Calculated properties

Q: What does DFT-PBEsol give for α-PbO₂ (Pbcn) (+2% (100) biaxial strain, out-of-plane dimension fixed)?
A: The minimum optical phonon frequency ω_min at the Γ point (imaginary modes negative) is 78.03 cm⁻¹.

Q: What does DFT-PBEsol give for CoCu₃Al₈ (C2)?
A: The electronic DOS in a window of about ±0.4 eV centered on the Fermi energy is 0.382 states/eV per atom.

Q: What does revPBE give for Au3Ag2Cu2Al2 (P3m1) (on the lattice of Au3Ag2Cu2In2)?
A: The calculated VBM–CBM gap is 0.0 eV.

Q: What does AM05 give for Si₅C₃ (Pm) ([100] axis strained uniaxially by +2%)?
A: The electronic DOS in a window of about ±0.2 eV centered on the Fermi energy is 0.142 states/eV per atom.

Task: estimate the DFT-PBE result for YSmCuO₄ (I4mm).
Answer: electronic DOS in a window of about ±0.2 eV centered on the Fermi energy 0.761 states/eV per atom, spin polarization near the Fermi level 87.66 % and largest local magnetic moment (spin contribution) 4.925 Bohr magnetons

Task: estimate the DFT-PBE result for Zn4S3Te (Cm) (-2% biaxial strain in the (001) plane).
Answer: calculated VBM–CBM gap 0.7 eV

Task: estimate the RPBE result for ordered Sn₀.₇₅Ge₀.₂₅ (P3m1).
Answer: average volume per atom 34 Å³ per atom

Task: estimate the PBE+D3(BJ) result for In₂B₄N₃P₃ (Amm2).
Answer: average volume per atom 15 Å³ per atom